PtLa2Si2 (010) surface [C2/m, no. 12], 4.3-Å-thick slab / HSE03 / theoretical energy gap: 0.0 eV
ordered Zr0.25Ti0.75Te3 [Cm, no. 8] / DFT (r2SCAN) / theoretical energy gap: 0.0 eV
InCoRhSc (110) surface [F-43m, no. 216], 11.0-Å-thick slab / hybrid DFT (HSE06) / theoretical energy gap: 0.0 eV
Hg3S2Se (010) surface [Cc, no. 9], 19.0-Å-thick slab / r2SCAN+D3(BJ)-ATM / theoretical energy gap: 0.3 eV
AlNiPt2Co2, (010)-cut slab, ca. 7 Å thick, in the ordered crystal's own setting / HISS / theoretical energy gap: 0.0 eV
CeSbTe, (001)-cut slab, roughly 9 angstroms thick / optPBE-vdW / theoretical energy gap: 0.0 eV
Ga2Si2O7 [C2/m, no. 12] / r2SCAN+D4 / theoretical energy gap: 4.6 eV
PtS (platinous sulfide) [P42/mmc, no. 131] / hybrid DFT (HSE06) / theoretical energy gap: 1.6 eV [observed: optical gap 0.8 eV (tetragonal, B17, polycrystal)]
NiPt2Ti3Ge3 (11-20) surface [P3m1, no. 156], 4.1-Å-thick slab / N12-SX / theoretical energy gap: 0.7 eV
YLuBi2O8 [C2] / hybrid DFT (HSE06) / theoretical energy gap: 2.4 eV
CsRbOsO4 [I-4], (100) surface, 16.6 Å film / hybrid DFT (HSE06) / theoretical energy gap: 2.3 eV
CuFeZr3 [C2/m, no. 12] / hybrid DFT (HSE06) / theoretical energy gap: 0.0 eV
AlInBSb3 [Cm, no. 8] / hybrid DFT (HSE06) / theoretical energy gap: 0.2 eV
Ta2W5 [R-3m], (0001) surface, 19.3 Å film / hybrid DFT (HSE06) / theoretical energy gap: 0.0 eV
Mg2Ga [P-62m], (10-10) surface, 20.1 Å film / r2SCAN+SOC / theoretical energy gap: 0.0 eV
CaHg2 [P6/mmm], (11-20) surface, 9.8 Å film / hybrid DFT (HSE06) / theoretical energy gap: 0.0 eV
C40 vanadium disilicide / HISS / theoretical energy gap: 0.0 eV [observed: band gap 0 eV (a metal, no gap)]
Ir8Mo (100) surface [I4/mmm, no. 139], 12.2-Å-thick slab / hybrid DFT (HSE06) / theoretical energy gap: 0.0 eV
Fr4OCl2, (100)-cut slab, ca. 14 Å thick, in the ordered crystal's own setting, outermost Fr sites occupied by Rb / optPBE-vdW (remark: doubtful: the gap is so narrow that the bands may be crossed or inverted) / theoretical energy gap: 0.1 eV
GdNi4Ge [Cmmm] / hybrid DFT (HSE06) / theoretical energy gap: 0.0 eV
In2Au2Ca (100) surface [I4/mmm, no. 139], 4.3-Å-thick slab / HISS / theoretical energy gap: 0.0 eV
Ti2PbN [R-3m] / BEEF-vdW / theoretical energy gap: 0.0 eV
La4YCu5 [P4/mmm], (110) surface, 10.0 Å film / hybrid DFT (HSE06) / theoretical energy gap: 0.0 eV
Sn3Sb2Se6 [P-31m], (10-10) surface, 12.1 Å film / hybrid DFT (HSE06) (remark: doubtful: the cell's symmetry or starting geometry may have kept it from a lower structure) / theoretical energy gap: 0.0 eV